Simulation summary

Within rVV10, C16H10CdN4O2 (P-1) is found to have a K_0 of 19 GPa. Within r2SCAN, In2Al4As3Bi3 (P3m1) is found to have a K_0 of 52 GPa. Within PBEsol, CrRu2Pt6 (C2/m) (remark: not the ground state) is found to have a K_0 of 284 GPa. Co2AgCu3 (P4/mmm) was studied in PET-OMat-S (machine-learned potential) (remark: doubtful: the cell is unstable against strain in DFT), where its K_0 equals 144 GPa. SrYF5 (C2/c) was studied in PET-MAD-S 1.6 (machine-learned potential), where its K_0 equals 82 GPa. Within PET-OMAD-S (machine-learned potential), Cu2SnSiP4 (Aem2) is found to have a K_0 of 86 GPa. Within r2SCAN, AlGeTaO6 (P42nm) is found to have a K_0 of 246 GPa. Within EAM (force field), Ta3Ni (Pm-3n) is found to have a K_0 of 139 GPa. Within SevenNet-0 (machine-learned potential), Lu3ScO6 (R-3) is found to have a K_0 of 155 GPa. HfZr2GeO8 (Cmmm) was studied in MACE-MPA-0 (machine-learned potential), where its K_0 equals 185 GPa. Within MACE-MPA-0 (machine-learned potential), Hf2Zr2Al3 (P6/mmm) is found to have a K_0 of 110 GPa. HfPtAu7 (Imm2) was studied in r2SCAN, where its K_0 equals 154 GPa. Within r2SCAN, CuTi2Te4 (C2/m) is found to have a K_0 of 55 GPa. Within r2SCAN, PdNi2Sn (P4/mmm) is found to have a K_0 of 179 GPa. Within PET-OMat-S (machine-learned potential), Hf2FeIn (P4/mmm) is found to have a K_0 of 113 GPa. Within MACE-MPA-0 (machine-learned potential), Sr2LuBiO6 (C2/m) is found to have a K_0 of 124 GPa.